Calculated properties

[r²SCAN+rVV10] amorphous SiO2 with 4.1 OH per nm², band of the Si-O stretch of O bonded to Hf and Si (the lower in wavenumber of 2 such; 3 modes per cell) at the reacting site after the step O-H* + (O)2Hf(NEtMe)2* → (O)3Hf(NEtMe)* + HNEtMe (earlier: Hf(NEtMe)4 binds at O-H and loses NEtMe as HNEtMe, then the grafted group loses NEtMe as HNEtMe to another O-H), 1.5 nm² cell (remark: such values missed their lab check in r2SCAN+rVV10; one small patch, and a learned potential made the glass; the product may have lower forms): lower end of the band's harmonic frequency range = 946 cm^-1, highest harmonic frequency in the band = 995 cm^-1, harmonic vibrational frequency for an electric field normal to the surface = 984 cm^-1, harmonic wavenumber ν̃ probed by an in-plane electric field = 964 cm^-1
[RPBE on rescaled r²SCAN geometries] an extra H atom in amorphous TaC, mean over cells, without zero-point energy (remark: not checked against measurements; the glass itself settled at a site, which makes this unsure; a learned potential made the glass): energy of solution per solute atom at the most favorable site with respect to gas-phase H2 = -0.23 eV
[GGA-PBEsol] hydroxylated m-HfO2(-111) surface (OH coverage: 2.3 nm⁻² terminal, 2.3 nm⁻² bridging), band of the wag of CH2 bonded to Al and C (mixed with the rock of CH3 bonded to C; 2 modes per cell) at the reacting site after the step O-H* + AlEt3 → O-AlEt2* + C2H6, 1.3 nm² supercell (remark: not checked against measurements; the product may have lower forms; rough, from few k-points): IR band intensity per simulation cell (sum over both field directions parallel to the surface) = 10 km/mol
[r²SCAN+rVV10] hydroxylated (0001) slab of wurtzite ZnO (bridging OH: 5.6 nm⁻²), O atom (in C5H13InNO; bonded to H and In, and to Zn of the surface; accepting an H bond from O) of the adsorbed product of the step O-InMe(dmp)* + H2O → O-In(OH)(dmp)* + CH4 (earlier: InMe2(dmp) binds at O-H and loses Me as CH4; dmp = 3-dimethylaminopropyl), coverage 0.92 × 10¹⁴ cm⁻² (remark: the slab has an unscreened polarization field; the product may have lower forms): O-H bond distance = 0.97 Å, O-In bond distance = 2.29 Å, adsorbate–substrate bond distance d(O–Zn) = 2.02 Å, H···acceptor distance of the hydrogen bond accepted from O = 2.25 Å, vertical distance above the highest heavy atom of the adsorbate-free surface = 0.6 Å
[r2SCAN meta-GGA] a-In-Zn-O (cation ratio In:Zn = 1:1), In atom (neighbours O at 2.13, 2.14, 2.19, 2.23 and 2.29 Å; H at 1.95 Å; nearest metal Zn at 3.12 Å; 1.94 Å from the defect) at an O vacancy holding two H (charge 0; as two H on metals; the missing O was bonded to 3 In; nearest metals In at 1.9 Å, In at 2.3 Å, In at 2.4 Å, Zn at 3.2 Å and Zn at 3.3 Å) (remark: such values missed their lab check, which had only other elements; a learned potential made the glass; includes a lasting rearrangement of the glass): C_Q (e²qQ/h) of ¹¹⁵In = 167 MHz, quadrupolar asymmetry = 0.17
[PBEsol ΔSCF on r²SCAN+rVV10 geometries] AlN(0001) with 3/4 ML of F (1 ML = one per top-layer Al atom), Ga atom (in C2H6Ga; bonded to 2 C, and to 2 F of the surface) of reacted GaMe3 (split into C2H6Ga (on Al and F) and CH3 (on Al)), coverage 1.00 × 10¹⁴ cm⁻² (remark: its lab check passed, but had no case like this; the slab has an unscreened polarization field; the slab's own field lowers the top's lines by roughly 0.55 eV against the substrate's; its calibration, in a metal, may not carry over; other products may be lower): binding energy Eb of the gallium 2p3/2 level with respect to the vacuum level of the surface without adsorbates (calibrated to one measured line) = 1124.27 eV
[r²SCAN-D4/SMD//B3LYP-D4] Si–O bond cleavage by H3PO4 in the low-k organosilicate cluster model Si(CH3)F2-OSiH3 in aqueous solution, plus 3 explicit H2O, etchant conc. 1 M, proceeding associatively (remark: this method missed its lab check; in ωB97M-V/SMD it lies below a neighboring minimum, so is no barrier from that side): Gibbs energy ΔG of the Si–O bond-breaking transition state TS3 at 25 °C referenced to infinitely separated reactants = 57.7 kJ/mol
[r²SCAN+rVV10] pristine GaAs(110), surface As atom (bonded to 2 Ga, and to O of the adsorbate; 0.2 Å above the adsorbate-free surface's top heavy atom) beside adsorbed atomic O, coverage 0.74 × 10¹⁴ cm⁻² (remark: a bond of the surface opens): shortest As–Ga bond length = 2.41 Å, As-Ga bond length (max) = 2.51 Å, interatomic distance of the As-O bond (substrate to adsorbate) = 1.80 Å
[PBEsol ΔSCF on r²SCAN+rVV10 geometries] bare C54-phase TiSi2(001), surface Ti atom (bonded to 8 Si, and to I of the adsorbate; level with the adsorbate-free surface's top heavy atom; one of 2 alike) beside intact adsorbed TiI4, coverage 0.64 × 10¹⁴ cm⁻² (remark: its lab check passed, but had no case like this; the thin slab distorts; the surface is metastable, as it has a lower form; partly dissociated, with a bond stretched by over 18%; its calibration, in a metal, may not carry over): Ti 2p3/2 BE (vs. EF, one-point calibration to experiment) = 453.94 eV
[GGA-PBEsol] Co (No. 194), (0001)[1-100] shear at a constant hydrostatic pressure of 4 GPa, other stress components relaxed, stress and strain relative to the hydrostatic state: enthalpy change on shearing to 1.4% strain at constant pressure = 0.7 meV atom⁻¹, enthalpy change on shearing to 3.5% strain at constant pressure = 4.6 meV atom⁻¹, enthalpy change on shearing to 7% strain at constant pressure = 17.6 meV atom⁻¹, enthalpy change on shearing to 8.8% strain at constant pressure = 26.5 meV atom⁻¹, enthalpy change on shearing to 9.5% strain at constant pressure = 30.4 meV atom⁻¹, enthalpy change on shearing to 10.5% strain at constant pressure = 35.9 meV atom⁻¹
[r²SCAN on HSE06 geometries] alpha-Al2O3, Cl-Ga pair (Cl_{O}–Ga_{Al}), charge state 0, total spin 1/2, approximate point group C1 (remark: this charge is never the stable one): integrated spin density summed over all Al sites = 0.03 electrons, integrated spin density summed over all Cl sites = 0.05 electrons, integrated spin density summed over all Ga sites = 0.45 electrons, integrated spin density summed over all O sites = 0.48 electrons
[r²SCAN+rVV10] GeSe2 (amorphous), reaction Ge-Se + H2O → Ge-OH + H-Se of one molecule with one Ge-Se bond, initial adsorbate-free structure, one representative bond, r = 2.36 Å, attacked atom Ge (neighbors Se ×4), leaving atom Se (neighbors Ge ×2, bond angle 95°) (remark: a learned potential made the glass): Bader charge on Ge at the site of attack = 0.97 e, net Bader charge on the departing Se = -0.48 e
[HISS] InGaZnO4 (P2/m), Zn on Ga's site next to a vacancy of Ga, with its cations ordered, net spin 2 μB at charge 0 and 1 μB at charge -1 (remark: such values missed their lab check): vertical transition energy for radiative electron capture, initial charge state 0 = 0.09 eV, vertical excitation energy from the defect level to the CBM, initial charge state -1 = 3.72 eV, vertical emission energy for radiative hole capture at charge state -1 = 0.32 eV, vertical excitation energy from the VBM to the defect level, initial charge state 0 = 3.95 eV
[RPBE] substitutional Zn on the Ni site at the Σ3 (111)[1-10] symmetric tilt grain boundary of CsCl-type NiAl, one segregated atom for every 0.57 nm² of boundary (remark: not checked against measurements): solute segregation energy to the energetically preferred site from a substitutional site in bulk NiAl (negative if bound) = -0.48 eV
[r²SCAN with semicore states] a-Ga-Zn-O (cation ratio Ga:Zn = 1:2), O atom (bonded to 1 Ga and 3 Zn at 1.89 to 2.04 Å), non-defective cell, melt-quench realization 3 (remark: such values missed their lab check; a learned potential made the glass): ¹⁷O C_Q = -2.58 MHz
[r²SCAN ΔSCF on r²SCAN+rVV10 geometries] p(2×2)-O/Ir(111) (0.25 ML, fcc hollow), C atom (bonded to O and Co, and to Ir of the surface; one of 2 alike) of intact adsorbed CoCp(CO)2, coverage 0.98 × 10¹⁴ cm⁻² (remark: not checked against measurements; at best metastable, as a reacted form is lower; a bond of the surface opens): C 1s CLS (ref. C bonded to O and Co in gaseous Co(C5H5)(CO)2, work function of the adsorbate-free surface added) = -1.32 eV, initial-state part of the C 1s shift (relative to C bonded to O and Co in gaseous CoCp(CO)2, after adding the adsorbate-free surface's work function) = 1.54 eV, final-state (screening) part of the C 1s shift (relative to C bonded to O and Co in gaseous CoCp(CO)2, after adding the adsorbate-free surface's work function) = -2.86 eV
[r²SCAN+rVV10] β-Si3N4(10-10) with 4.5 NH2 and 4.5 NH per nm², gain peak (mostly the N-H stretch of NH bonded to two Si; the lower in wavenumber of 2 such) in the infrared difference spectrum (after less before, reacting groups only, field normal to the surface, 20 cm-1 line width) of the step N-H* + Hf(NMe2)4 → N-Hf(NMe2)3* + HNMe2, 1.3 nm² cell (remark: not checked against measurements; the product may have lower forms): ΔIIR gained per cell (equal-height single line) = 15 km/mol
[harmonic transition-state theory on optB88-vdW//rev-vdW-DF2] surface reaction H2O* + I* → HI* + OH* on an Mo/Si-terminated tetragonal MoSi2(110) slab (remark: the same calculation in rev-vdW-DF2 missed its lab check on barriers): log10 of the forward rate constant in s⁻¹ at 200 °C, per site at unit coverages = 3.3, log10 of the forward rate constant in s⁻¹ at 300 °C, per site at unit coverages = 4.7, log10 of the forward rate constant in s⁻¹ at 400 °C, per site at unit coverages = 5.7, log10 kb (s⁻¹ per site, unit coverages) at 300 °C = 11.7
[HSE06 hybrid DFT] bixbyite In2O3 (Ia-3), As on O's site, net spin 1 μB at charge +4 and 0 μB at charge +3 (remark: it has rearranged away from the named sites; one charge is never the lowest (negative U)): trap level Et − Ev (3+/4+) = 1.43 eV, trap depth Ec − Et (3+/4+) = 1.18 eV
[r2SCAN meta-GGA] diamond cubic Si (Fd-3m), Ga on Si's site next to Se on Si's site, net spin 0 μB at charge +1 and 1 μB at charge 0 (remark: depends on the cell's size; such values missed their lab check): emission FWHM at 0 K for electron capture in charge state +1 = 0.06 eV, emission FWHM at 0 K for hole capture in charge state 0 = 0.07 eV
[r²SCAN+rVV10] a shorted capacitor of polar (Pca21) Hf0.5Zr0.5O2 (001) between O-ended IrO2(100) electrodes, 8 cation planes thick, ordered alloy, rutile IrO2 strained to fit the film, abrupt single-domain model, polarization counted from cubic fluorite, with 1 O removed for each outermost cation at its top interface, polarized away from the top interface, at the interface that the polarization points toward (remark: not checked against measurements; an electrode reconstructed; the film reconstructed here): areal density of contacts between oxygen in the film and iridium in the electrode = 7.6 per nm², minimum distance between O in the film and Ir in the electrode = 1.91 Å, mean contact distance between the film's oxygen and the electrode's iridium atoms = 2.03 Å, areal density of contacts between hafnium in the film and oxygen in the electrode = 5.0 per nm², minimum distance between Hf in the film and O in the electrode = 2.02 Å, mean contact distance between the film's hafnium and the electrode's oxygen atoms = 2.11 Å
[PBEsol on r²SCAN geometries] pristine Cu(110) after an uptake of 8.4 Br atoms nm⁻², recoil ejection of Br from the surface, outermost Br atom with 2 Br-Cu bonds to the surface, recoil along the outward surface normal, 0.72 nm² cell, 0 K (remark: the same calculation in r2SCAN missed its lab check on differences between elements' cohesive energies): unrelaxed binding energy of Br (cost of removal as a neutral atom, all atoms fixed) = 3.18 eV
[TASK on r²SCAN geometries] heavily tellurium-doped BP (F-43m, 1.3×10²¹ dopant atoms/cm³ on 3.12% of the phosphorus sites), non-SOC calculation, ordered array of neutral impurities, host at its undoped r2SCAN lattice constants (remark: not checked against measurements): electron Fermi energy (EF − Ec) with the donors replaced by host atoms and their electrons compensated by jellium = 0.318 eV
[r²SCAN ΔSCF] amorphous InGaZnO_x (In/Ga/Zn molar ratio 5/1/3), O atom (neighbours Zn at 1.87 Å (which has 4 O), In at 2.08 Å (5 O), In at 2.12 Å (5 O); 2.62 Å from the defect) at an O vacancy holding one H (charge -1; as H on metal; the missing O was bonded to 3 In and 1 Zn; nearest metals In at 2.0 Å, In at 2.0 Å, Zn at 2.3 Å, In at 2.5 Å and In at 3.7 Å) (remark: not checked against measurements; a learned potential made the glass; it may ionize in a larger cell; metals trap two of the electrons, and in HSE06 such forms are almost never as stable as charge +1; without the cell's charged background, about 0.2 eV higher per unit of positive charge): O 1s binding energy relative to the average for oxygen in the defect-free film = -0.64 eV